Simulation summary

Formula, System, Functional, Local magnetic moment in the atomic spheres of the Ru at 118.82 fs [Bohr magnetons], Local magnetic moment in the atomic spheres of the Ru at 154.82 fs [Bohr magnetons], Local magnetic moment in the atomic spheres of the Ru at 208.81 fs [Bohr magnetons]
clean Ru(0001) + 7.9 O/nm², "recoil ejection of Ru from the surface, one trajectory following a 11.2 eV push of Ru directly away from the surface along its normal, 9 Ru-Ru and 2 Ru-O bonds holding it, 1.16 Å beneath the uppermost atom, 0.76 nm² cell at 0 K", r2SCAN molecular dynamics, 2.92, 3.40, 3.45